SrCo3O4 (P4/mmm) by DFT (r2SCAN) (remark: doubtful) -> bulk elastic modulus 91 GPa
ScRuCo2C (P4/mmm) by hybrid DFT (HSE06) (remark: doubtful) -> bulk elastic modulus 175 GPa
Ta2PtAl3 (P6_3/mmc) by DFT (PBEsol) -> bulk elastic modulus 190 GPa
W2IrRh (Pmm2) by hybrid DFT (HSE06) -> bulk elastic modulus 352 GPa
Mg6RhIn2 (P-62m) by DFT (PBEsol) -> bulk elastic modulus 52 GPa
Sr2Sn (Fm-3m) by WC -> bulk elastic modulus 27 GPa
CaZrSb2 (R3m) by DFT (PBEsol) -> bulk elastic modulus 59 GPa
Mg2GeO4 (magnesium orthogermanate) (Imma) by PET-OMat-S (machine-learned potential) -> bulk elastic modulus 143 GPa [measured: Mg2GeO4 (phase not stated): bulk modulus 179 GPa]
MgHfZrPd (P4mm) by DFT (PBEsol) -> bulk elastic modulus 94 GPa
TaRuNiAl (P4mm) by DFT (PBEsol) -> bulk elastic modulus 211 GPa
PdAl4Si (I4_1/amd) by SevenNet-0 (machine-learned potential) -> bulk elastic modulus 99 GPa
TiTe (titanium monotelluride) (P-6m2) by DFT (r2SCAN) -> bulk elastic modulus 94 GPa
Ta2NbWMo2 (Cmmm) by DFT (PBEsol) -> bulk elastic modulus 248 GPa
BaRhIrSi2 (I-4m2) by SG4 -> bulk elastic modulus 81 GPa
LuInW2O8 (P-3m1) by DFT (PBEsol) -> bulk elastic modulus 36 GPa
MgPb2S3 (Immm) by PET-OMAD-S (machine-learned potential) -> bulk elastic modulus 58 GPa
RhAl7 (P4/mmm) by DFT (PBEsol) -> bulk elastic modulus 109 GPa
HfSnGe2O8 (Cm) by DFT (PBEsol) -> bulk elastic modulus 176 GPa
Ba2AlBiO6 (Fm-3m) by DFT (PBEsol) -> bulk elastic modulus 141 GPa
Cu3NbSe2Te2 (Cmm2) by PET-OMAD-S (machine-learned potential) -> bulk elastic modulus 37 GPa
CaLa2Ga3 (P4/mmm) by hybrid DFT (HSE06) -> bulk elastic modulus 49 GPa
Nb4MoAl (P4/mmm) by hybrid DFT (HSE06) -> bulk elastic modulus 190 GPa
LiSn2Cl5 (P1) by DFT (PBEsol) -> bulk elastic modulus 12 GPa
RuRh3 (Pmmm) by DFT (LDA) -> bulk elastic modulus 325 GPa
V3Zn (Cmmm) by HSE12s -> bulk elastic modulus 175 GPa
Cu2AgZn (P4/mmm) by DFT (PBEsol) -> bulk elastic modulus 137 GPa
CaZrBi2 (R-3m) by DFT (PBEsol) -> bulk elastic modulus 54 GPa
In5Ga2Sb7 (R3m) by DFT (PBEsol) -> bulk elastic modulus 45 GPa
Zr4PdAu (I422) by DFT (PBEsol) -> bulk elastic modulus 136 GPa
ZrAl2Si2 (P-3m1) by DFT (PBEsol) -> bulk elastic modulus 103 GPa
TiZr2Pt (Ama2) by PET-OMAD-S (machine-learned potential) -> bulk elastic modulus 135 GPa
NaCdSb (P6_3/mmc) by DFT (PBEsol) -> bulk elastic modulus 25 GPa